[r2SCAN+rVV10] francium thallium chloride FrTlCl2 in R-3m: minimum Tl–Cl interatomic distance = 3.22 angstrom, minimum Fr–Cl interatomic distance = 3.49 angstrom
[r2SCAN+rVV10] intermetallic Ba2ScMg2Bi4 in C2/m: 5p-projected electron count per Ba site in the occupied bands = 6.0, occupied Ba 5p band centre relative to EF = -13.90 eV, 3d-projected electron count per Sc site in the occupied bands = 1.7, occupied Sc 3d band centre relative to EF = -1.73 eV, 6s-projected electron count per Bi site in the occupied bands = 1.8, occupied Bi 6s band centre relative to EF = -10.50 eV
[r2SCAN] TiCaTeO6 in P-31c: elastic modulus c11 = 254 GPa, elastic modulus c12 = 123 GPa, elastic modulus c13 = 58.1 GPa, elastic modulus c33 = 119 GPa, elastic modulus c44 = 46.2 GPa, elastic modulus c15 = 14.9 GPa
[r2SCAN+U] BaMn3C4O12 in R32: E above hull = 34 meV per atom, ρ = 3.80 g cm⁻³